First-principles data

DFT-LDA run on ordered InP0.6As0.4 (space group C2/m), tin-on-phosphorus substitution (SnP) (site 2 of 2), 1 in every 9 substituted finished: density of states within about 0.4 eV of the Fermi level = 0.467 states/eV per atom
MS-B86bl run on Po (space group Pm-3m) finished: calculated band gap = 0.00 eV; vs measured: band gap 0 eV (metallic, no gap)